{"formula": "tetragonal Cl8FrKTl2", "sg": "I-4, tetragonal", "xc": "r2SCAN+rVV10", "basal-plane hole effective mass [m0]": 9.9, "mh* along c [m0]": 25}
{"formula": "monoclinic Cu2F8Ti", "sg": "C2/m, monoclinic", "xc": "r2SCAN+U+rVV10", "principal EFG component Vzz at the Cu site [×10²¹ V/m²]": -20.3, "Cu quadrupolar asymmetry parameter ηQ": 1, "size of the Cu NMR quadrupolar coupling CQ [MHz]": 108, "highest Cu NQR frequency [MHz]": 62.4, "principal EFG component Vzz at the Ti site [×10²¹ V/m²]": -2.97, "Ti quadrupolar asymmetry parameter ηQ": 0.18}
{"formula": "monoclinic Cs2N12Pd", "sg": "P21/c, monoclinic", "xc": "DFT-r2SCAN", "per-atom electron population of the occupied Cs(5p) states": 6.0, "normalized first moment of the occupied Cs 5p projected density of states about the VBM [eV]": -7.34, "per-atom electron population of the occupied Pd(4d) states": 8.8, "normalized first moment of the occupied Pd 4d projected density of states about the VBM [eV]": -1.83, "per-atom electron population of the occupied N(2p) states": 3.2, "normalized first moment of the occupied N 2p projected density of states about the VBM [eV]": -4.90}
{"formula": "triclinic Li2O6V3", "sg": "P1, triclinic", "xc": "r2SCAN+U shifted to the HSE06 gap", "n (λ = 589 nm, E at 35° to b)": 2.09, "index of refraction at 589 nm approximately perpendicular to the bc-plane": 3.01, "refractive index at 49° from [001] at a wavelength of 589 nm": 5.50}